Calculated properties

With r2SCAN+rVV10, we obtain for rhombohedral platinum sulfide (PtS2) (space group R-3m) a net moment of 0.00 μB/atom.

Calculations on tetragonal ZnGa2SiSb4 (space group I-42m) (carriers: both) with full matrix elements in PBEsol, on HSE06's bands (remark: not converged) yield an electron mobility from full matrix elements of 4300 cm²/(V s).

With r2SCAN+D4, we obtain for triclinic C2H6B2F2 (space group P-1) an energy of formation of -0.72 eV/atom.

With r2SCAN+rVV10, we obtain for Rb7NbBi2Sb2 (space group P21) a volume of 42.8 Å³/atom.

Calculations on orthorhombic radium barium copper oxide (RaBa2Cu2O5) (space group Cmcm) with r2SCAN+U yield a bulk modulus of 89 GPa.

Calculations on orthorhombic titanium beryllium boride (Ti2BeB3) (space group Imm2) with r2SCAN meta-GGA yield a resistivity at 300 K of a square wire 8 nm wide in r2SCAN of 21.3 μΩ cm.

With r2SCAN meta-GGA, we obtain for the (130) surface of RuOs2B6 (space group Pmmn) a surface energy of 2.14 J/m2.

With DFT (PBEsol), we obtain for Fr2Rb2Se (space group R-3m) a logarithmic mean energy of the phonons that couple of 2.7 meV and a product of λ and the phonons' mean square energy of 5 meV².

With the bands' velocities (r2SCAN, with PBEsol's spin-orbit correction), we obtain for orthorhombic intermetallic LiCu2Sn (space group Pmmn) a plasma energy in r2SCAN, with any correction for spin-orbit coupling of 6.69 eV.

Calculations on tetragonal calcium lanthanum copper oxide (CaLaCu2O4) (space group I4/mmm) with r2SCAN meta-GGA yield a bulk modulus of 142 GPa.

Calculations on tetragonal potassium gold aluminum telluride (KAuAl2Te4) (space group I41/acd) with HSE06 hybrid DFT yield a theoretical band gap of 2.27 eV.

With r2SCAN meta-GGA, we obtain for orthorhombic MgAl3GeN5 (space group C2221) a net moment of 0.00 μB/atom.

Calculations on the (110) surface of Cu2BeSnTe4 (space group I-4) with r2SCAN+rVV10 (remark: may be polar) yield a surface energy of 0.56 J/m2.

Calculations on rhombohedral gallium aluminum oxide (GaAlO3) (space group R32) with r2SCAN meta-GGA yield a lattice thermal conductivity in its best direction at 300 K by the Boltzmann equation in r2SCAN of 15.73 W/(m K).

Calculations on TiMo2Te6 (space group C2/m) with r2SCAN+rVV10 yield a density of 6.94 g/cm³, a cohesive energy of 3.93 eV/atom and a states at Fermi level of 0.352 per eV per atom.

Calculations on tetragonal Pb2Sb2O7 (space group I41md) with r2SCAN meta-GGA yield an energy of formation of -1.42 eV/atom.

With Boltzmann equation in r2SCAN, we obtain for monoclinic Si11As7 (space group P2/m) (temperature: 300) a mean lattice thermal conductivity at 300 K by the Boltzmann equation in r2SCAN of 24.25 W/(m K), a lattice thermal conductivity in r2SCAN at 300 K in the worst direction of 2.95 W/(m K), a ratio of the lattice thermal conductivity in r2SCAN at 300 K in the best direction to that in the worst of 17.0, a mean width of the phonons, as a share of their frequency, in r2SCAN at 300 K of 0.4 % and a share of the lattice thermal conductivity that is tunnelling between modes at 300 K by the Boltzmann equation in r2SCAN of 1.00 %.

Calculations on orthorhombic manganese technetium oxide (MnTcO3) (space group Pnma) with r2SCAN+U with independent particles and r2SCAN+U's gap, where absorption reaches 1 per μm (remark: 0.50 eV above the gap) yield a photon energy at which absorption reaches 1 per μm of 1.38 eV.

Calculations on the (1-10) surface of Pb2NiTeO6 (space group C2/m) with r2SCAN meta-GGA yield a surface energy of 0.69 J/m2.

Calculations on rhombohedral bismuth ruthenium fluoride (BiRuF6) (space group R-3) with r2SCAN meta-GGA (remark: the magnetic order is undecided) yield a largest atomic moment of 0.66 μB, a magnetisation of 0.00 T and a lead of parallel spins over the best other order of 0.0 meV per magnetic atom.

Calculations on the (10-12) surface of YZnSn (space group P63/mmc) with DFT (PBEsol) yield a work function of 4.13 eV.

With r2SCAN, of the electrons alone, at long wavelengths, we obtain for Na8Li(CN2)3(N3)3 (space group R3m) a birefringence of 0.029 and a refractive index of 1.580.

With r2SCAN meta-GGA, we obtain for tetragonal niobium germanide (Nb5Ge3) (space group I4/mcm) an energy of formation of -0.54 eV/atom.

With HSE06+D3, we obtain for tetragonal mercury beryllium telluride (HgBeTe2) (space group I-42d) a theoretical band gap of 1.89 eV.

Calculations on rhombohedral ordered LuInTe1.6Se0.4 (space group R3m) with r2SCAN meta-GGA yield a net moment of 0.00 μB/atom.

Calculations on hexagonal strontium manganese germanide (Sr8MnGe) (space group P63/mmc) with r2SCAN meta-GGA yield a density of 2.83 g/cm³, a cohesive energy of 2.30 eV/atom and a states at Fermi level of 0.57 per eV per atom.

With r2SCAN meta-GGA, we obtain for hexagonal CaPo (space group P63/mmc) a bulk modulus of 35 GPa.

With r2SCAN meta-GGA, we obtain for rhombohedral LaNdRhIrO6(2-1-13) (space group R3) (remark: may be polar) a surface energy of 1.49 J/m2.

Calculations on NaHoF4 (space group P-1) with r2SCAN0 yield a volume of 13.7 Å³/atom.

With r2SCAN meta-GGA, we obtain for hexagonal intermetallic Mg7In4 (space group P-6m2) a resistivity at 300 K of a square wire 8 nm wide in r2SCAN, with any correction for spin-orbit coupling of 15.5 μΩ cm, a Drude lifetime of the electrons at 300 K in r2SCAN, with any correction for spin-orbit coupling of 10.3 fs, a phonon-limited resistivity at 77 K by Ziman's formula in r2SCAN, with any correction for spin-orbit coupling of 3.31 μΩ cm, a plasma energy in r2SCAN, with any correction for spin-orbit coupling of 5.33 eV, a rise of the phonon-limited resistivity with temperature at 300 K in r2SCAN, with any correction for spin-orbit coupling of 0.349 % per K and a ratio of the highest to the lowest resistivity by direction of 3.11.

With r2SCAN meta-GGA, we obtain for hexagonal osmium technetium nitride (OsTc3N2) (space group P63/mmc) a shear modulus of 202 GPa and a Young's modulus of 514 GPa.

With HSE06 hybrid DFT, we obtain for tetragonal Be2Si9S20 (space group I-42m) a volume of 24.0 Å³/atom.